{"formula": "HfSc3N4", "sg": "Pm-3m", "xc": "PET-MAD-S 1.6 (machine-learned potential)", "heat of formation [eV atom⁻¹]": -2.2}
{"formula": "orthorhombic KO4Cl", "xc": "HSE06@PBE", "calculated smallest direct gap [eV]": 7.896, "expt.": "band gap = 6.0 eV (approximate value)"}
{"formula": "Sn2GeSi", "sg": "P3m1", "xc": "SevenNet-l3i5 (machine-learned potential)", "lowest zone-centre optic mode frequency (negative when imaginary) [cm-1]": 58.92}
{"formula": "Ga3Te2Se", "case": "sheet", "xc": "HSE06", "EA [eV]": 3.2}
{"formula": "Ir7Pt", "sg": "Cmmm", "case": "neutral iridium vacancy (V_Ir) (site 3 of 4), 32-atom host supercell, Ir-rich regime", "xc": "r2SCAN", "ΔEf [eV]": 1.6}
{"formula": "Al2AsSb (11-20)", "sg": "R3m", "case": "10.6-Å-thick slab", "xc": "PBE", "IP [eV]": 5.0}
{"formula": "Ca5Si3", "sg": "Fmmm", "case": "silicon-site aluminum (Al_Si) (8-fold site), 1 in every 12 substituted", "xc": "PET-OMat-S (machine-learned potential)", "substitution energy [eV]": 0.8}
{"formula": "CuPt-ordered InGaAs2", "xc": "r2SCAN", "calculated highest occupied to lowest unoccupied eigenvalue gap [eV]": 0.125}
{"formula": "Pb2SeTe (001)", "sg": "P-1", "case": "7.3-Å-thick slab", "xc": "HSE06@PBE", "IP [eV]": 4.4}
{"formula": "Bi2S2ICl", "sg": "Pmn2_1", "xc": "r²SCAN+D3(BJ)", "volume per atom [Å3/atom]": 28}
{"formula": "Co2FeSi", "sg": "Fm-3m", "case": "(110) surface, 3.9 Å film", "xc": "PBEsol", "workfunction [eV]": 4.9}
{"formula": "Nb3S2O2", "sg": "Pm", "xc": "PBE", "unit-cell parameter a [Å]": 8.974, "lattice parameter b [Å]": 3.164, "c [Å]": 9.113, "calculated density [g/cm³]": 5.259, "average nearest-neighbor distance ⟨dNN⟩ [Å]": 2.241, "angle β between the conventional lattice vectors a and c [degrees]": 113.8}
{"formula": "2H-MoSe2", "case": "neutral molybdenum vacancy (V_Mo), 24-atom host supercell, Mo-rich regime", "xc": "SevenNet-0+D3(BJ) (machine-learned potential)", "ΔEf [eV]": 3.7}
{"formula": "fluorite-type CoSi2 (111)", "case": "12.3-Å-thick slab", "xc": "WC", "workfunction [eV]": 5.0, "expt.": "CoSi2 (Fm-3m): work function = 4.62 eV (polycrystal)"}
{"formula": "HfTi2 (11-20)", "sg": "P-6m2", "case": "11.6-Å-thick slab", "xc": "PBEsol", "workfunction [eV]": 4.4}
{"formula": "zinc-blende SnC (110)", "sg": "F-43m", "case": "8.9-Å-thick slab passivated with hydrogen", "xc": "PBEsol", "surface energy referenced to the bulk and molecular H2 [J/m^2]": -0.220}
{"formula": "tetragonal WSi2", "case": "neutral tungsten-on-silicon antisite defect (W_Si), W-rich chemical potentials, 27 atoms per supercell, biaxial ε∥ = -1.2% in (001)", "xc": "PBEsol", "ΔEf [eV]": 3.6}
{"formula": "lautite (CuAsS)", "sg": "Pnma", "case": "(010) facet, 3.8-Å-thick slab", "xc": "PBE+D3(BJ)", "remark": "doubtful: the gap is so narrow that the bands may be crossed or inverted", "calculated band gap Eg [eV]": 0.1}
{"formula": "CsRbZrF6", "sg": "P3m1", "xc": "PBEsol", "calculated density [g/cm³]": 4.274, "average nearest-neighbor distance ⟨dNN⟩ [Å]": 2.225, "unit-cell parameter a [Å]": 6.236, "c [Å]": 4.887, "average bond length from Cs to its 12 closest atoms [Å]": 3.128, "average bond length from Rb to its 12 closest atoms [Å]": 3.128}
{"formula": "NaBi", "case": "(110) film, about 12 Å thick ({100} on the underlying cubic axes)", "xc": "PBEsol", "workfunction [eV]": 3.6}
{"formula": "SnGe", "sg": "R-3m", "xc": "LDA", "unit-cell parameter a [Å]": 4.266, "c [Å]": 21.25, "calculated density [g/cm³]": 5.692, "average nearest-neighbor distance ⟨dNN⟩ [Å]": 2.588, "shortest distance between non-H atoms [Å]": 2.561}
{"formula": "In2TeSe", "sg": "Cm", "case": "sheet, 1 layer", "xc": "PBE+D3(BJ)", "heat of formation [eV atom⁻¹]": -0.3}
{"formula": "Li3InGa (11-20)", "sg": "R3m", "case": "9.2-Å-thick slab", "xc": "RPBE", "remark": "doubtful", "average DOS within approximately ±0.2 eV of the Fermi level [states/eV per atom]": 0.316}
{"formula": "Sn4As3P", "sg": "Pm-3m", "case": "tin-site antimony (Sb_Sn) (next to 6 As), 1 in every 16 substituted", "xc": "PBE", "substitution energy [eV]": 0.2}